Calculations on diffusion of the pair of substitutional S and a vacancy on Si sites along the (114)[1-10] symmetric tilt grain boundary in C11b WSi2 with r2SCAN meta-GGA (remark: not checked against measurements) yield an activation energy for migration along [1-10] of 1.93 eV, an activation energy for migration along [22-1] of 3.56 eV, a migration barrier along the easiest direction, referenced to bulk of 0.65 eV and a migration barrier in the easiest direction minus the bulk's, plus the segregation energy of -2.08 eV.
Calculations on Al migration by the interstitial mechanism in Ti2N (P42/mnm) with optB86b-vdW on r2SCAN geometries (remark: not checked against measurements) yield an Em along [001] of 0.08 eV, a migration barrier in all three dimensions of 2.31 eV and a transition-state solution energy of Al, highest saddle, vs. elemental bulk Al of 4.44 eV.
Calculations on Fe diffusing interstitially in InGaZnO4 (P2/m) (with its cations ordered, path: the lowest for long-range travel along one line, charge +3) with r2SCAN meta-GGA (remark: not checked against measurements) yield a migration energy of 1.19 eV and a ΔVm (> 0 if the migration barrier rises under compression) of 0.3 Å^3.
With DFT (PBEsol), we obtain for diffusion of the Al vacancy in bulk L12 Al3Sc (remark: not checked against measurements) an Em of 0.99 eV.
Calculations on interstitial Y in Al3Y (P63/mmc) with r2SCAN meta-GGA (remark: this method missed its lab check on diffusion in compounds; a lower path may exist) yield a basal-plane migration energy of 1.66 eV, an activation energy for diffusion in the basal plane (formation + migration), stoichiometric crystal at 300 °C of 7.02 eV, a migration barrier along c of 1.66 eV, a Q∥c (formation plus migration), stoichiometric crystal at 300 °C of 7.02 eV and a c-direction migration barrier Em (reference: lowest metastable intermediate on the path) of 0.93 eV.
Calculations on Li migration by the interstitial mechanism in ZrN (Fm-3m) with RPBE on r2SCAN geometries (remark: not checked against measurements) yield a migration barrier in all three dimensions of 1.35 eV and a transition-state solution energy of Li, highest saddle, vs. elemental bulk Li of 5.41 eV.
Calculations on V_Rh migration in Rh (path: a nearest-neighbour hop) with RPBE yield a migration energy of 1.73 eV.
Calculations on Si diffusing interstitially in TiC (Fm-3m) with optB86b-vdW on r2SCAN geometries (remark: not checked against measurements) yield a migration barrier in all three dimensions of 2.58 eV and a transition-state solution energy of Si, highest saddle, vs. elemental bulk Si of 7.90 eV.